* MFM capacitor at 0 V (ferroelectric: tetragonal P4mm KNbO$_3$ (001), both electrodes: Au (001)), 17 cation planes thick, ending in NbO2, fcc Au strained to fit the film, abrupt single-domain model: PBEsol on r2SCAN+rVV10 geometries (remark: the same calculation in r2SCAN+rVV10 missed its lab check; sensitive to the k-mesh; carriers spilled into the film in r2SCAN+rVV10, so barriers and fields reflect a pinned band edge, not the interface; includes any change in the interface's bonding) change in the electron barrier on polarization switching (pointing away from the electrode minus toward it) 0.04 eV
* polar Pca2_1 Hf$_{0.5}$Zr$_{0.5}$O$_2$(111) slab between the (0001) faces of two ruthenium electrodes shorted together, film thickness 10 cation planes, ordered cation arrangement, misfit strain taken up by hcp Ru, sharp interfaces, no domain walls, P measured from cubic fluorite: r2SCAN+rVV10 (remark: this method missed its lab check; includes any change in the interface's bonding) change in the electron barrier on polarization switching (pointing away from the electrode minus toward it) -0.24 eV, change in the electron barrier on polarization switching (pointing away from the electrode minus toward it, scaled to a thick film) -0.22 eV, effective screening length -0.031 Å
* a shorted capacitor of polar (Pca21) Hf0.5Zr0.5O2 (001) between Mo(110) electrodes, 8 cation planes thick, ordered alloy, bcc Mo strained to fit the film, abrupt single-domain model, polarization counted from cubic fluorite, with Nb in place of all the outermost cations and 1/2 O added for each outermost cation at its top interface, at the bottom electrode: r2SCAN+rVV10 (remark: this method missed its lab check; includes any change in the interface's bonding) change in the electron barrier on polarization switching (pointing away from the electrode minus toward it) 0.22 eV, change in the electron barrier on polarization switching (pointing away from the electrode minus toward it, scaled to a thick film) 0.24 eV, effective screening length 0.019 Å
* ferroelectric o-phase (Pca21) HfO$_2$ (001) layer between two grounded O-terminated RuO$_2$ (100) contacts, 8 cation planes thick, rutile RuO2 strained to fit the film, abrupt single-domain model, polarization counted from cubic fluorite: PBEsol with a finer k-mesh on r2SCAN+rVV10 geometries (remark: the same calculation in r2SCAN+rVV10 missed its lab check; an electrode reconstructed; sensitive to spin; includes any change in the interface's bonding) change in the electron barrier on polarization switching (pointing away from the electrode minus toward it) 1.54 eV
* shorted thin-film capacitor of wurtzite-structured Al$_{0.67}$Sc$_{0.33}$N(0001) with Hf-terminated HfN(111) as top and bottom electrodes, 8 cation planes in the film, cation-ordered with zigzag chains of the minority species, lattice mismatch taken up by straining the rock-salt HfN, sharp-interface monodomain model: PBEsol with a finer k-mesh on r2SCAN+rVV10 geometries (remark: the same calculation in r2SCAN+rVV10 missed its lab check; a band edge is near the Fermi level in r2SCAN+rVV10, so carriers may spill into the film; includes any change in the interface's bonding) change in the electron barrier on polarization switching (pointing away from the electrode minus toward it) 0.40 eV
* polar Pca2_1 ZrO$_2$(001) slab between the (0001) faces of two titanium electrodes shorted together, thickness 8 cation layers, hcp-Ti strained to the film's in-plane lattice, single domain, abrupt interfaces, cubic fluorite as the polarization reference: r2SCAN+rVV10 (remark: this method missed its lab check; includes any change in the interface's bonding) change in the electron barrier on polarization switching (pointing away from the electrode minus toward it) 0.08 eV, change in the electron barrier on polarization switching (pointing away from the electrode minus toward it, scaled to a thick film) 0.09 eV, effective screening length 0.007 Å
* short-circuited TiC(001)/BaTiO$_3$(001)/TiC(001) heterostructure with BaTiO$_3$ in the tetragonal P4mm phase, 16 cation planes thick, ending in TiO2 below and BaO above, rock-salt TiC strained to fit the film, abrupt single-domain model, at the top electrode: TASK on r2SCAN+rVV10 geometries (remark: the same calculation in r2SCAN+rVV10 missed its lab check; the electrode is strained by up to 8.2%; sensitive to the k-mesh; carriers spilled into the film in r2SCAN+rVV10, so barriers and fields reflect a pinned band edge, not the interface; includes any change in the interface's bonding) change in the electron barrier on polarization switching (pointing away from the electrode minus toward it) -0.57 eV
* polar Pca2_1 Hf$_{0.5}$Zr$_{0.5}$O$_2$(001) slab between the (110) faces of two tungsten electrodes shorted together, 8 cation planes thick, ordered alloy, bcc W strained to fit the film, single domain, polarization counted from cubic fluorite, with Si in place of all the outermost cations at its top interface, at the bottom electrode: RPBE on r2SCAN+rVV10 geometries (remark: the same calculation in r2SCAN+rVV10 missed its lab check; an interface reacted; includes any change in the interface's bonding) change in the electron barrier on polarization switching (pointing away from the electrode minus toward it) -0.46 eV
* polar Pca2_1 HfO$_2$(001) slab between the (111) faces of two palladium electrodes shorted together, MFM stack with abrupt interfaces, single-domain FE of 8 cation layers, FCC palladium strained to the FE lattice, P counted from nonpolar cubic fluorite: r2SCAN+rVV10 (remark: this method missed its lab check; the electrode is strained by up to 5.3%; an electrode reconstructed; includes any change in the interface's bonding) change in the electron barrier on polarization switching (pointing away from the electrode minus toward it) -0.42 eV, change in the electron barrier on polarization switching (pointing away from the electrode minus toward it, scaled to a thick film) -0.37 eV, effective screening length -0.030 Å
* ferroelectric o-phase (Pca21) ZrO$_2$ (001) layer between two grounded Mo-terminated MoN (0001) contacts, single-domain film of 8 cation layers, sharp interfaces, MoN (NiAs structure) strained to the film lattice, P relative to cubic fluorite: PBEsol with a finer k-mesh on r2SCAN+rVV10 geometries (remark: the same calculation in r2SCAN+rVV10 missed its lab check; the electrode is strained by up to 7.6%; includes any change in the interface's bonding) change in the electron barrier on polarization switching (pointing away from the electrode minus toward it) -0.66 eV
* a shorted capacitor of tetragonal (P4mm) BaTiO3 (001) between SrO-ended SrMoO3(001) electrodes, 17 cation planes thick, ending in TiO2, cubic perovskite SrMoO3 strained to fit the film, abrupt single-domain model: TASK on r2SCAN+rVV10 geometries (remark: the same calculation in r2SCAN+rVV10 missed its lab check; carriers spilled into the film in r2SCAN+rVV10, so barriers and fields reflect a pinned band edge, not the interface; includes any change in the interface's bonding) change in the electron barrier on polarization switching (pointing away from the electrode minus toward it) 0.56 eV
* (001)-oriented SrRuO$_3$/P4mm-BaTiO$_3$/SrRuO$_3$ heterostructure with RuO$_2$-terminated electrodes under short-circuit boundary conditions, 17 cation planes thick, ending in BaO, cubic perovskite SrRuO3 strained to fit the film, abrupt single-domain model, with Ca in place of all the outermost cations at its top interface, at the bottom electrode: r2SCAN+rVV10 (remark: this method missed its lab check; sensitive to spin; a band edge is near the Fermi level in r2SCAN+rVV10, so carriers may spill into the film; includes any change in the interface's bonding) change in the electron barrier on polarization switching (pointing away from the electrode minus toward it) 0.81 eV, change in the electron barrier on polarization switching (pointing away from the electrode minus toward it, scaled to a thick film) 1.28 eV, effective screening length 0.165 Å